DFT results

crystal; symmetry; method; Debye sound velocity [km s⁻¹]; maximum speed of sound in any direction [km s⁻¹]; minimum sound velocity over all directions [km s⁻¹]; characteristic acoustic impedance of the polycrystalline material [MRayl]; κ_min (Cahill, 300 K) [W m⁻¹ K⁻¹]
tetragonal Ga1 Ge2 Li1 N4; #121; r²SCAN; 4.83; 8.42; 3.05; 40.6; 1.43
Al2Ge2O7; P2/m; r²SCAN; 5.45; 10.06; 3.92; 42.7; 1.59
trigonal O9 Ta2 V4; #165; r2SCAN+U; 3.51; 6.41; 2.93; 43.4; 1.16
calcite-type aluminum orthoborate; -; r²SCAN; 7.14; 12.24; 5.60; 39.4; 1.85
tetragonal F4 Li1 O1 W1; #85; r2SCAN+U; 2.00; 4.97; 1.32; 16.8; 0.68
tetragonal Mn1 S2 Zn1; #115; r²SCAN; 2.90; 5.55; 2.02; 19.6; 0.71
monoclinic Al2 Ge1 O9 Ti2; #15; r²SCAN; 5.65; 9.84; 4.61; 41.9; 1.61
CaGa2AlON3; P63mc; r²SCAN; 5.21; 8.82; 4.44; 37.9; 1.41
orthorhombic C6 Cs2 K4 Pd3; #20; r²SCAN; 1.87; 5.98; 1.11; 13.6; 0.48
K5CuO2(O2); Cc; r2SCAN+U; 2.10; 4.41; 1.44; 9.5; 0.52
tetragonal As2 Be3 Li3 P1; #129; r²SCAN; 3.96; 7.41; 2.36; 18.4; 1.10
orthorhombic Be2 Mg1 S3; #36; r2SCAN+rVV10; 4.80; 8.02; 4.03; 18.0; 1.13
triclinic K1 Na1 Ni2 O4; #1; r2SCAN+U; 2.37; 7.80; 0.90; 17.6; 0.83
triclinic Ba1 Ga2 O10 Sc2 Sr3; #1; r²SCAN; 3.88; 6.68; 3.18; 31.7; 1.06
trigonal Sc1 Se3 Si1; #162; r2SCAN+rVV10; 2.16; 5.05; 1.40; 15.6; 0.51